Ge5Si9 [Cm], +2.4% shear strain between [001] and [010] by PW91 → harmonic mean of the directional hole effective masses 0.168 m_e
B1 LiCl, +4.5% biaxial strain in the (110) plane by PBE (remark: doubtful) → harmonic mean of the directional hole effective masses 1.147 m_e
Ge2SnTiO6 [P4/mmm] by mBJ → harmonic mean of the directional hole effective masses 1.473 m_e
LaAlGa2O6 [R3, #146] by r2SCAN → harmonic mean of the directional hole effective masses 1.931 m_e
Zr2SSe3 [C2, #5], on the lattice of Sn2SSe3 by PBE → harmonic mean of the directional hole effective masses 1.678 m_e
Ge2Bi2STe4 [R3m] by rev-vdW-DF2 → harmonic mean of the directional hole effective masses 0.847 m_e
double perovskite Ba2YNbO6, +1.5% uniaxial strain along [111] by mBJ (remark: doubtful) → harmonic mean of the directional hole effective masses 1.758 m_e
KAuO2 [Cmcm, #63] by PBE+D3 (remark: doubtful) → harmonic mean of the directional hole effective masses 2.363 m_e
LaIn2BO6 [R32, #155], on the lattice of LaGa2BO6 by PBE (remark: doubtful) → harmonic mean of the directional hole effective masses 1.410 m_e
Ti3GeO8 [P3m1, #156] by GFN1-xTB (tight binding) (remark: doubtful) → harmonic mean of the directional hole effective masses 2.327 m_e
Cd2Bi2S4IBr [Cm, #8], +1.2% biaxial strain in the (001) plane by PBEsol → harmonic mean of the directional hole effective masses 1.087 m_e, ΔE vs. the undeformed cell 1.381 meV atom⁻¹, average in-plane normal stress (+ tensile, − compressive) 0.798 GPa
KLaHf2O6 [P4/mmm, #123] by PBEsol+D3(BJ)-ATM (remark: doubtful) → harmonic mean of the directional hole effective masses 1.591 m_e
InAl4Sb5 [R3m, #160], at 1 GPa by r²SCAN+rVV10 → harmonic mean of the directional hole effective masses 0.209 m_e
CdZnSSe [Pmm2, #25], at 0.5 GPa by PBEsol → harmonic mean of the directional hole effective masses 0.238 m_e
MgCdZnO3 [P3m1, #156] by PBE → harmonic mean of the directional hole effective masses 0.498 m_e
Li2Sr2CTe [Pmn2_1, #31] by PBEsol → harmonic mean of the directional hole effective masses 0.450 m_e
PbSrTi2O6 [P4/mmm, #123], at 10 GPa by WC → harmonic mean of the directional hole effective masses 0.470 m_e
Na2LiS3 [Amm2, #38] by RPBE → harmonic mean of the directional hole effective masses 0.915 m_e
CdSc2O4 [Fd-3m] by PBEsol (remark: doubtful) → harmonic mean of the directional hole effective masses 0.858 m_e
ScGaAl4N6 [Cm, #8] by PBE (remark: doubtful) → harmonic mean of the directional hole effective masses 1.545 m_e
AgCdVO4 [Pnma, #62], -3.6% uniaxial strain along [001], other dimensions held by LAK → harmonic mean of the directional hole effective masses 1.922 m_e
YCl3, sheet by r2SCAN → harmonic mean of the directional hole effective masses 2.963 m_e
SnSi4Ge5 [I-4m2] by PBE (remark: doubtful: the gap is so narrow that the bands may be inverted) → harmonic mean of the directional hole effective masses 0.089 m_e
Ba4Hf3ZrO10S2 [P4mm, #99], +2% biaxial strain in the (001) plane, other dimensions held by PBE → harmonic mean of the directional hole effective masses 0.692 m_e, average in-plane normal stress (+ tensile, − compressive) 6.355 GPa
SnSi5C6 [Cm, #8], -3.6% biaxial strain in the (001) plane by GFN1-xTB (tight binding) → harmonic mean of the directional hole effective masses 1.266 m_e, ΔE vs. the undeformed cell 38.20 meV atom⁻¹, average in-plane normal stress (+ tensile, − compressive) -15.18 GPa
In6AlGaSe8 [Amm2, #38], on the lattice of In6AlGaTe8 by PBE → harmonic mean of the directional hole effective masses 0.812 m_e
tetragonal TlInTe2, +3% shear strain between [100] and [001] by PBEsol → harmonic mean of the directional hole effective masses 0.420 m_e
double perovskite Ba2ZnWO6, -1.2% uniaxial strain along [110] by WC (remark: doubtful) → harmonic mean of the directional hole effective masses 0.836 m_e
fluorite TiO2 [Fm-3m, #225] by r²SCAN+SOC → harmonic mean of the directional hole effective masses 0.571 m_e; vs expt.: TiO2 (anatase, I41/amd): hole mass 0.8 m_e
ScGaN2 [P3m1, #156], at 5 GPa by revPBE → harmonic mean of the directional hole effective masses 2.253 m_e
NaAs [P2_12_12_1, #19], at 2 GPa by PBEsol → harmonic mean of the directional hole effective masses 0.581 m_e
NaLiNb2O6 [R3, #146], -2% biaxial strain in the (0001) plane by r2SCAN → harmonic mean of the directional hole effective masses 2.318 m_e